Compound  System  Functional  Isotropic ¹³C hyperfine coupling constant [MHz]  ¹³C anisotropic hyperfine parameter b (A∥ = a + 2b) [MHz]  Voronoi spin population of the atom [electrons]
4H-silicon carbide  pair made of chlorine substituting for carbon and vanadium substituting for silicon, 4H polytype, charge +3, spin 1/2, on the quasi-cubic site of C and the quasi-cubic site of Si, about Cs symmetry, nucleus: C with 3 Si at 1.87 to 1.92 Å and 1 V at 1.88 Å, 1.88 Å from the atom with the most spin  PBEsol on HSE06 geometries  -11.5  -1.43  -0.026
cubic diamond (carbon)  magnesium–tin complex (Mg_C–Sn_C), charge -1, spin 1/2, about C1 symmetry, nucleus: C with 3 C at 1.43 to 1.55 Å and 1 Mg at 1.82 Å, with the most spin  PBEsol on HSE06 geometries  120  40.2  0.329